r2SCAN gives RbNpMoO6 (C2/m) a site-resolved magnetic moment (Mo) of 0.18 Bohr magnetons.
r2SCAN predicts that Ca2Ni5Si4 (Fmmm) has a DOS(EF) of 0.61 per eV per atom.
r2SCAN+U gives CaAgCrCl6 (P-31c) an effective density of states in the valence band at room temperature of 4.7e+20 cm^-3, an energy offset ΔE to the next same-spin valence band of 0.00 eV and an energy separation between the spin-up and spin-down valence-band maxima of 0.01 eV.
HSE06 predicts that K2N2Se (C2/c) has a calculated band gap of 2.8 eV.
r2SCAN predicts that Sr2ZnNbO6 (C2/m) has a DOS(EF) of 0.30 per eV per atom.
r2SCAN gives SrRh2Ga2 (I4/mmm) a wavelength at the reflectance minimum of 480 nm and a reflectivity at the dip wavelength of 48 %.
r2SCAN predicts that Fe5CoGe6 (P2/m) has a main component Vzz of the EFG tensor at Co of -2.77 ×10²¹ V/m², an electric field gradient asymmetry η at the cobalt nucleus of 0.09, an unsigned quadrupole coupling constant (QCC) of Co of 28.2 MHz and a maximum cobalt nuclear quadrupole resonance (NQR) frequency of 6.03 MHz.
r2SCAN+rVV10 predicts that Rb3AlCl6 (P21/c) has a main component Vzz of the EFG tensor at Al of 0.25 ×10²¹ V/m², an electric field gradient asymmetry η at the aluminum nucleus of 0.58, an unsigned quadrupole coupling constant (QCC) of Al of 0.890 MHz and a maximum aluminum nuclear quadrupole resonance (NQR) frequency of 0.252 MHz.